Simulation summary

[optB88-vdW//rev-vdW-DF2] RhSi (rhodium silicide) (Pnma), (010) facet, axes: 5.6 × 3.1 × 6.4 Å (remark: not checked against measurements): work function = 5.00 eV
[r²SCAN+rVV10] 4H-SiC(0001), with one H on each top Si atom, after replacing 9.2 H per nm² by F, reaction H(surface) + HF(g) → F(surface) + H2(g), 0.98 nm² cell (remark: this method missed its lab check on metals; a rebuilt layer, which a real surface needn't reach; on the hexagonally stacked one of this polytype's two terraces): avg. reaction energy, zero to current coverage = -1.39 eV, mean ΔE_rxn from 6.1 nm⁻² up to this coverage = -1.40 eV
[RPBE at r²SCAN's lattice] alpha-quartz silica (P3₂21), defect pair of a C dopant on a Si site and a N dopant on an O site (C_Si–N_O), charge -1, C1 symmetry, local vibrational mode: the highest of 4, shared by the defect's C and N (remark: its lab check passed, but had no case like this; the structure may be metastable in r2SCAN): harmonic wavenumber = 1423 1/cm
[HSE06 ΔSCF on r²SCAN+rVV10 geometries] amorphous Al2O3 with 7.2 F per nm² (remark: its lab check passed, but had no case like this; one small patch, and a learned potential made the glass; the surface is metastable, as it has a lower form): BE(O 1s) relative to E_vac for interior atoms ~5 Å beneath the surface (single-line experimental calibration) = 537.72 eV
[rev-vdW-DF2] reaction Ir(EtCp)(cod)* → Ir(cod)* + (EtCp)* on Al/Ir-terminated IrAl(110), cod: 1,5-cyclooctadiene (remark: this method puts whole depositions too far uphill): energy of reaction with all species adsorbed separately = -2.02 eV
[harmonic transition-state theory on optB88-vdW//rev-vdW-DF2] the reaction Al(hfac)Cl* → AlCl* + hfac* on Al-terminated θ-CuAl2(001), hfac: hexafluoroacetylacetonate (remark: the same calculation in rev-vdW-DF2 missed its lab check on barriers; the surface itself rearranges; DFT didn't follow the whole path): base-10 logarithm of the per-site reverse rate constant in s⁻¹ at 300 °C and unit coverages = 7.9
[CCSD(T)//ωB97X-D3(BJ)] electron-impact dissociative attachment of CrOF₃ gas forming CrF₃ and O⁻ (remark: not checked against measurements; some of this molecule's thresholds have a large triples correction): thermochemical reaction threshold ΔE(0 K) = 2.73 eV
[HSE06] F_i in a-In-Ga-Zn-O (In:Ga:Zn = 3:1:1), E_F at the CBM, referenced to ½F₂ (remark: a learned potential made the glass; not checked against measurements): standard deviation of the defect formation energy across sites (q = -1) = 0.25 eV